Simulation summary

formula, space group, case, theory, remark, result
AuAl2, Fm-3m, "migration of the Ar interstitial, on the way Ar takes a site of Al and pushes that atom out", PBEsol + harmonic transition-state theory on rescaled r2SCAN geometries and vibrations, "not checked against measurements; one saddle of the network is mostly a move of host atoms, with an assumed prefactor; most of the impurity would be trapped at vacancies, so a measured diffusivity would be lower", log₁₀ D (D in m²/s) at 100 °C -14.0; log₁₀ D (D in m²/s) at 400 °C -10.0; log₁₀ D (D in m²/s) at 800 °C -8.1; diffusion activation energy Q (from the slope of the Arrhenius plot at 400 °C) 0.67 eV; log10 of the diffusion pre-exponential factor D0 (m²/s) at 400 °C -5.0
TiAlN2, I4_1/amd, "migration of the P interstitial, at rest P takes a site of N and pushes that atom out, in the fastest direction, within the (001) plane", PBEsol + harmonic transition-state theory on rescaled r2SCAN geometries and vibrations, "not checked against measurements; the small cell strains the interstitial, raising its energy; the small cell strains the saddle, raising its energy; one saddle of the network is mostly a move of host atoms, with an assumed prefactor; most of the impurity would be trapped at vacancies, so a measured diffusivity would be lower", log₁₀ D (D in m²/s) at 100 °C -31.3; log₁₀ D (D in m²/s) at 400 °C -20.4; log₁₀ D (D in m²/s) at 800 °C -15.4; diffusion activation energy Q (from the slope of the Arrhenius plot at 400 °C) 1.81 eV; log10 of the diffusion pre-exponential factor D0 (m²/s) at 400 °C -6.8
CoSi, P213, Cl migration by the interstitial mechanism, RPBE + harmonic transition-state theory on rescaled r2SCAN geometries and vibrations, "not checked against measurements; the small cell strains the interstitial, raising its energy; the small cell strains the saddle, raising its energy; one saddle of the network is mostly a move of host atoms, with an assumed prefactor; an unconverged hop may be higher; a lower path may have been missed; most of the impurity would be trapped at vacancies, so a measured diffusivity would be lower", log₁₀ D (D in m²/s) at 100 °C -15.0; log₁₀ D (D in m²/s) at 400 °C -11.7; log₁₀ D (D in m²/s) at 800 °C -10.1; diffusion activation energy Q (from the slope of the Arrhenius plot at 400 °C) 0.55 eV; log10 of the diffusion pre-exponential factor D0 (m²/s) at 400 °C -7.5
PtAl2, Fm-3m, "B migration by the interstitial mechanism, at rest B takes a site of Pt and pushes that atom out", RPBE + harmonic transition-state theory on rescaled r2SCAN geometries and vibrations, "not checked against measurements; the lowest interstitial has a host atom off its site, which may take a high barrier to reach; in the undisturbed crystal it would dissolve less, bind to vacancies much more strongly and perhaps move faster; reaching this path from the most stable site may cost more", log₁₀ D (D in m²/s) at 100 °C -22.5; log₁₀ D (D in m²/s) at 400 °C -15.3; log₁₀ D (D in m²/s) at 800 °C -12.1; diffusion activation energy Q (from the slope of the Arrhenius plot at 400 °C) 1.18 eV; log10 of the diffusion pre-exponential factor D0 (m²/s) at 400 °C -6.5
Ti3SiC2, P63/mmc, "H migration by the interstitial mechanism, no tunneling, in the fastest direction, within the (001) plane", PBEsol + harmonic transition-state theory on rescaled r2SCAN geometries and vibrations, not checked against measurements, log₁₀ D (D in m²/s) at 100 °C -11.3; log₁₀ D (D in m²/s) at 400 °C -9.2; log₁₀ D (D in m²/s) at 800 °C -8.2; diffusion activation energy Q (from the slope of the Arrhenius plot at 400 °C) 0.35 eV; log10 of the diffusion pre-exponential factor D0 (m²/s) at 400 °C -6.5
RhSi, Pnma, "Ar migration by the interstitial mechanism, at rest Ar takes a site of Si and pushes that atom out, in the fastest direction, along [010]", r2SCAN + harmonic transition-state theory, "not checked against measurements; the small cell strains the interstitial, raising its energy; the small cell strains the saddle, raising its energy; one saddle of the network is mostly a move of host atoms, with an assumed prefactor; a lower path may have been missed; most of the impurity would be trapped at vacancies, so a measured diffusivity would be lower", log₁₀ D (D in m²/s) at 100 °C -27.0; log₁₀ D (D in m²/s) at 400 °C -18.0; log₁₀ D (D in m²/s) at 800 °C -13.9; diffusion activation energy Q (from the slope of the Arrhenius plot at 400 °C) 1.48 eV; log10 of the diffusion pre-exponential factor D0 (m²/s) at 400 °C -6.9
TiSi2, Fddd, "migration of the S interstitial, at rest S takes a site of Si and pushes that atom out, with a the shortest axis and c the longest, in the slowest direction, along [100]", RPBE + harmonic transition-state theory on rescaled r2SCAN geometries and vibrations, "not checked against measurements; the lowest interstitial has a host atom off its site, which may take a high barrier to reach; most of the impurity would be trapped at vacancies, so a measured diffusivity would be lower", log₁₀ D (D in m²/s) at 800 °C -12.4; log10 of the diffusion pre-exponential factor D0 (m²/s) at 400 °C -7.4
ZrSi2, Cmcm, "migration of the S interstitial, at rest S takes a site of Si and pushes that atom out, in the slowest direction, along [010]", r2SCAN+rVV10 + harmonic transition-state theory on rescaled r2SCAN geometries and vibrations, "not checked against measurements; one saddle of the network is mostly a move of host atoms, with an assumed prefactor; most of the impurity would be trapped at vacancies, so a measured diffusivity would be lower", log₁₀ D (D in m²/s) at 100 °C -38.1; log₁₀ D (D in m²/s) at 400 °C -24.1; log₁₀ D (D in m²/s) at 800 °C -17.7; diffusion activation energy Q (from the slope of the Arrhenius plot at 400 °C) 2.31 eV; log10 of the diffusion pre-exponential factor D0 (m²/s) at 400 °C -6.8
one additional C atom incorporated in an amorphous Ti42Si8N50 matrix, -, "mean over cells, no tunneling", r2SCAN + harmonic transition-state theory, "not checked against measurements; the glass itself settled at a saddle, which makes this unsure; a most stable site has a host atom moved to another place, and a lower one may have been missed; for H in metallic glasses such barriers are mostly above the measured ones; a learned potential made the glass; may be off by several orders of magnitude", "log10 diffusivity (m²/s, 25 °C) -66.4; log10 diffusivity (m²/s, 100 °C) -54.4; log10 diffusivity (m²/s, 400 °C) -33.1"
WSi2, I4/mmm, "migration of the H interstitial, no tunneling, in the fastest direction, within the (001) plane", r2SCAN+rVV10 + harmonic transition-state theory on rescaled r2SCAN geometries and vibrations, not checked against measurements, log₁₀ D (D in m²/s) at 100 °C -10.7; log₁₀ D (D in m²/s) at 400 °C -8.6; log₁₀ D (D in m²/s) at 800 °C -7.7; diffusion activation energy Q (from the slope of the Arrhenius plot at 400 °C) 0.35 eV; log10 of the diffusion pre-exponential factor D0 (m²/s) at 400 °C -6.0
one additional Ar atom incorporated in an amorphous Ta36Si14N50 matrix, -, "mean over cells, no tunneling", r2SCAN + harmonic transition-state theory, "not checked against measurements; one hop may have a higher saddle; mostly host atoms move at a saddle, so the prefactor is poor; the glass itself settled at a site, which makes this unsure; the chain of hops may not join up in DFT; leaves out a cell with no converged saddle; for H in metallic glasses such barriers are mostly above the measured ones; a learned potential made the glass; may be off by several orders of magnitude", "log10 diffusivity (m²/s, 25 °C) -91.0; log10 diffusivity (m²/s, 100 °C) -74.1; log10 diffusivity (m²/s, 400 °C) -44.1"
Hf, P6_3/mmc, "migration of the C interstitial, in the fastest direction, nearly isotropic", r2SCAN + harmonic transition-state theory, this method missed its lab check on diffusivities, log₁₀ D (D in m²/s) at 100 °C -44.7; log₁₀ D (D in m²/s) at 400 °C -27.3; log₁₀ D (D in m²/s) at 800 °C -19.2; diffusion activation energy Q (from the slope of the Arrhenius plot at 400 °C) 2.91 eV; log10 of the diffusion pre-exponential factor D0 (m²/s) at 400 °C -5.5
MoN, Pnma, "migration of the He interstitial, in the fastest direction, along [010]", RPBE + harmonic transition-state theory on rescaled r2SCAN geometries and vibrations, "not checked against measurements; most of the impurity would be trapped at vacancies, so a measured diffusivity would be lower", log₁₀ D (D in m²/s) at 100 °C -18.7; log₁₀ D (D in m²/s) at 400 °C -13.3; log₁₀ D (D in m²/s) at 800 °C -10.7; diffusion activation energy Q (from the slope of the Arrhenius plot at 400 °C) 0.91 eV; log10 of the diffusion pre-exponential factor D0 (m²/s) at 400 °C -6.4
Ti2AlC, P6_3/mmc, "migration of the F interstitial, in the fastest direction, within the (001) plane", PBEsol + harmonic transition-state theory on rescaled r2SCAN geometries and vibrations, "not checked against measurements; one saddle of the network is mostly a move of host atoms, with an assumed prefactor", log₁₀ D (D in m²/s) at 100 °C -20.1; log₁₀ D (D in m²/s) at 400 °C -14.0; log₁₀ D (D in m²/s) at 800 °C -11.1; diffusion activation energy Q (from the slope of the Arrhenius plot at 400 °C) 1.03 eV; log10 of the diffusion pre-exponential factor D0 (m²/s) at 400 °C -6.3
NbAl3, I4/mmm, "migration of the S interstitial, in the fastest direction, nearly isotropic", PBEsol + harmonic transition-state theory on rescaled r2SCAN geometries and vibrations, "not checked against measurements; most of the impurity would be trapped at vacancies, so a measured diffusivity would be lower; reaching this path from the most stable site may cost more", log₁₀ D (D in m²/s) at 100 °C -21.1; log₁₀ D (D in m²/s) at 400 °C -14.3; log₁₀ D (D in m²/s) at 800 °C -11.0; diffusion activation energy Q (from the slope of the Arrhenius plot at 400 °C) 1.15 eV; log10 of the diffusion pre-exponential factor D0 (m²/s) at 400 °C -5.7
an extra O atom in amorphous Ru72B28, -, "mean over cells, no tunneling", PBEsol + harmonic transition-state theory on rescaled r2SCAN geometries and vibrations, "not checked against measurements; a most stable site has a host atom moved to another place, and a lower one may have been missed; an unconverged hop may be higher; leaves out a cell with no converged saddle; for H in metallic glasses such barriers are mostly above the measured ones; a learned potential made the glass; may be off by several orders of magnitude", "log10 diffusivity (m²/s, 25 °C) -35.7; log10 diffusivity (m²/s, 100 °C) -29.9; log10 diffusivity (m²/s, 400 °C) -19.7"